DFT results

With HSE06 hybrid DFT, we obtain for Sr$_{7}$Pa$_{4}$TiF$_{44}$ (P1) a calculated band-gap energy of 2.95 eV.